Calculated properties

When an N atom (bonded to 1 H at 1.02 Å, 2 Si at 1.82 Å and 1 Ga at 2.01 Å; bonded to the added H; 1.2 Å into the amorphous Si3N4 from the interface at the metal face (0001) of Al0.25Ga0.75N) at interstitial H (charge +1; 1.5 Å into the amorphous Si3N4 from the interface at the metal face (0001) of Al0.25Ga0.75N) in a stack of Si3N4 on the polar planes of Al0.25Ga0.75N is calculated with r2SCAN ΔSCF on HSE06 geometries (remark: atoms' shifts narrowly missed their lab check; one small model of the interface), the N 1s binding energy shift with respect to the same atom without the defect is 2.79 eV. We ran r2SCAN ΔSCF on r2SCAN+rVV10 geometries on an N atom (in C9H24HfN3; bonded to 2 C and Hf) of the adsorbed product of the step Hf(NEtMe)4 → Hf(NEtMe)3* + NEtMe* on bare α-Al2O3(0001) (coverage 0.73 per nm²) (remark: not checked against measurements; the product may have lower forms) and found that its nitrogen 1s core-level shift (CLS) from the N site with 2 C and one Hf as nearest neighbours in an isolated Hf(NEtMe)4 molecule is -0.14 eV, its initial-state term ΔE_init of the N 1s binding-energy shift from N with 2 C and one Hf as nearest neighbours in Hf(NEtMe)4 vapour is 0.65 eV and its screening part of the N 1s CLS (ref. N bonded to 2 C and Hf in TEMAH gas) is -0.79 eV. We ran PBEsol ΔSCF on r2SCAN+rVV10 geometries on an N atom (bonded to N, and to Ir of the surface) of intact adsorbed N2 on O-covered Ir(111) (0.25 ML, fcc sites, 2×2) (adsorbed at a surface density of 0.98 × 10¹⁴ per cm²) (remark: not checked against measurements) and found that its N 1s XPS chemical shift referenced to N bonded to N in gas-phase N2, with the work function of the surface without adsorbate added is -3.58 eV. We ran HSE06 ΔSCF on r2SCAN geometries on a defect pair of a Si substitutional on Zr and a N substitutional on O in monoclinic zirconia in P21/c, monoclinic (charge -1, on the O site with 4 Zr at 2.15 to 2.27 Å, atom: N with 1 Si at 1.75 Å and 3 Zr at 2.25 to 2.34 Å, part of the defect) (remark: such values missed their lab check) and found that its N 1s XPS chemical shift vs. N on the O site (q = -1) is 0.60 eV.